Simulation summary

* reaction Rh(EtCp)(cod)* → Rh(cyclo[C(CHCH3)CHCHCHCH])(cod)* + H* on Rh(211), cod: 1,5-cyclooctadiene: RPBE//rev-vdW-DF2 transition-state energy relative to the gas-phase reactant 1.03 eV
* tetragonal zinc orthostannate (Zn₂SnO₄) (space group P4₁22), Sn-site K (K_Sn): r2SCAN with HSE06 band edges + a polaron self-interaction correction (remark: an unsure finite-size correction; the host's gap may be too narrow; the carriers probably lie mostly on the host's atoms) (−3/−2) defect level above the top of the valence band 2.27 eV, (−3/−2) defect level below the bottom of the conduction band 1.00 eV
* individual V atom on the (100) surface of Mo: transition-state theory on PBEsol (remark: the same calculation in r2SCAN+rVV10 missed its lab check on barriers) hop frequency per pathway in the easiest direction at 25 °C 0.0032 s⁻¹, hop frequency per pathway in the easiest direction at 100 °C 3.5 s⁻¹, hop frequency per pathway in the easiest direction at 250 °C 11000 s⁻¹, hop frequency per pathway in the easiest direction at 400 °C 900000 s⁻¹
* Si(110):H (1 H per top Si), etch step (*Si)(*SiH)Si(OH)2 + H2O(g) → (*Si)Si(OH)3 + *SiH2 (H2O breaking the Si-Si chain bond; once the site has reacted with 1 H2O), simulation cell of 1.25 nm²: RPBE//r2SCAN+rVV10 (remark: r2SCAN+rVV10 missed its lab check on barriers) forward barrier from the adsorbed state 1.89 eV, ETS (relative to separated reactants) 1.69 eV, backward barrier 1.25 eV
* 3C-silicon carbide, Si-site Au (Au_Si), 3C polytype, charge 0, spin 3/2, about Td symmetry, nucleus: Si with 4 C at 1.85 to 1.89 Å, 3.12 Å from the atom with the most spin, mean of 12 alike: DD-PBE0 on HSE06 geometries Voronoi atomic spin population ρ 0.018 electrons
* hydroxylated (111) facet of bixbyite-structured Y₂O₃ with 3.1 bridged OH groups/nm², gain peak (mostly the antisymmetric deformation of CH3 bonded to Si; the higher in wavenumber of 2 such) in the infrared difference spectrum (after less before, reacting groups only, field normal to the surface, 20 cm-1 line width) of the step O-H* + SiMe3(NMe2) → O-SiMe3* + HNMe2, in-plane cell area of 1.9 nm²: r2SCAN+rVV10 (remark: such values missed their lab check in r2SCAN+rVV10; the product may have lower forms) harmonic normal-mode frequency 1484 cm⁻¹
* bare Ru(0001), surface Ru atom (bonded to 9 Ru, and to 2 C of the adsorbate; 0.1 Å above the adsorbate-free surface's top heavy atom; one of 2 alike) beside intact adsorbed CpH, coverage 0.99 per nm²: PBEsol ΔSCF on r2SCAN+rVV10 geometries (remark: its lab check passed, but had no case like this) Ru 3d5/2 core-level binding energy relative to EF (calibrated against one experimental peak) 279.74 eV, Ru 3d5/2 BE shift from the substrate signal -0.26 eV
* tetragonal ditungsten nitride (W₂N) (space group I4₁/amd), diffusion of interstitial Si: HSE06 on r2SCAN geometries (remark: not checked against measurements; the host's order may not be its lowest; a lower, disordered structure isn't counted; a hybrid on so coarse a k-mesh is unreliable in a metal) Em in the (001) plane 1.74 eV
* tetragonal ordered Ga₀.₅Al₀.₅Sb (space group P4̄m2), Ga-site Mn (Mn_Ga), alloy with an ordered atomic arrangement: r2SCAN+rVV10 with HSE06 band edges (remark: a further charge may be stable; this method missed its lab check) maximum stable charge state 0.00 e, lowest thermodynamically stable charge state -1 e
* ScAl (space group Pm-3m), Na on Sc's site: optB86b-vdW on r2SCAN geometries (remark: not checked against measurements) heat of solution of sodium (references: bulk Na and bulk Sc) 1.46 eV
* surface dissociation step SiF₃* + * → SiF₂* + F* on Si/Ti-terminated Ti₅Si₃(0001): RPBE//rev-vdW-DF2 (remark: the program warned about an electronic state) activation energy from the adsorbed reactant 1.00 eV
* heterobilayer of PtSSe over ZrS₂, stacked AbC BaC, with atomic planes S, Pt, Se from the bottom up in the upper layer, stacking notation starts at the bottom, capitals mark anions, common in-plane lattice imposed on the layers: HSE06 on r2SCAN+rVV10 geometries (remark: not checked against measurements) calculated band gap Eg 1.45 eV